Calculated properties

rock-salt NaF (Fm-3m, No. 225), oxygen-for-fluorine substitution, 1 out of 16 / PBEsol / substitutional energy 4.6 eV
Ge2SiN4 (I-42d, No. 122), gallium-for-germanium substitution, 1 out of 8 / SevenNet-l3i5 (machine-learned potential) / substitutional energy 0.3 eV